DFT results

An O atom (in a molecule with no bond to the surface; bonded to C; accepting 2 H bonds from O) of intact adsorbed acetylacetone (enol) on α-cristobalite SiO2(101) with 4.9 single silanols per nm² (coverage 0.61 per nm²) was studied in HSE06 ΔSCF on r2SCAN+rVV10 geometries (remark: its lab check passed, but had no case like this), where its core-level O 1s binding energy (from the vacuum level of the adsorbate-free surface, calibrated to one measured line) equals 537.79 eV and its core-level O 1s binding-energy shift (relative to the substrate's own line) equals -0.16 eV.